DFT results

r2SCAN+rVV10 run on Ni₂IrTe₆ [C2/m] finished: states at the Fermi level = 0.32 per eV per atom
r2SCAN+rVV10 run on SrCuSb [P6̄m2] finished: states at the Fermi level = 0.21 per eV per atom
r²SCAN run on Ca₂YMgO [P4/mmm] finished: states at the Fermi level = 0.39 per eV per atom
r²SCAN run on Rh2ZrAl [P4/mmm] finished: states at the Fermi level = 0.51 per eV per atom